Computed values

(111) face of bare nickel, ordered monolayer of the phosphonic acid C12H27O3P (R-PO(OH)2 → RPO3H* + ½ H2, R = dodecyl), 3.21 molecules per nm², 1 per cell; r²SCAN+rVV10 on rev-vdW-DF2 geometries (remark: not checked against measurements; uncertain by about 0.2 μB); adsorption-induced change in the spin magnetic moment of the ferromagnetic slab 0.1 μB per molecule